Calculated properties

crystal & system & method & remark & result \\
\hline
polar orthorhombic (Pca21) Hf$_{0.5}$Zr$_{0.5}$O$_2$ with Zn on 3.12% of the cation sites and compensating vacancies on 1.56% of the O sites & (111) layer biaxially strained by +2%, one Zr$_{16}$Hf$_{15}$ZnO$_{63}$ quasirandom cell, no configurational averaging & HSE06 on r2SCAN+rVV10 geometries & not checked against measurements & calculated VBM–CBM gap (counting any defect levels) 5.12 eV \\
third transition state in the aqueous cleavage of the Ge-Ge bond of Ge(GeH3)2(OH)-GeH3 (a cluster model of germanium) by HF with H3O⁺ & 3 further explicit waters, etchant at 1 mol/L, its parts already together, associative path; at this point: 2 H transfers & B3LYP-D4/C-PCM & - & Ge–Ge_LG distance (LG: leaving group) 4.042 Å; imaginary frequency magnitude 779 cm-1 \\
perovskite SrHfO3 with 1 Ge for Hf in 8 formula units & stress-free, space group P-1, pseudocubic axes a ≤ b ≤ c, single domain at 0 K and fixed strain & DFT (LDA) & not checked against measurements; functionals give different space groups & b-axis relative permittivity between −1 and +1 MV/cm 31.2; electric-field-induced polarisation in the b direction under 1 MV/cm 2.67 μC/cm²; charged energy density for a b-axis field of 1 MV/cm 1.33 J/cm³ \\
*CH$_3$CH(CH$_3$)OH → *CH$_3$CH(CH$_3$)O + *H on PF$_3$*-precovered Rh(111), 3.0 PF$_3$* nm⁻² & slab cell with a surface area of 1.01 nm² & harmonic transition-state theory on r2SCAN+rVV10//rev-vdW-DF2 & the same calculation in rev-vdW-DF2 missed its lab check on clean surfaces' barriers; the slab's lower magnetic state isn't used; may be too fast, as any rise to the separated fragments isn't counted & lg(k$_{fwd}$/s⁻¹) at 200 °C 5.2; lg(k$_{fwd}$/s⁻¹) at 300 °C 6.5; lg(k$_{fwd}$/s⁻¹) at 400 °C 7.4 \\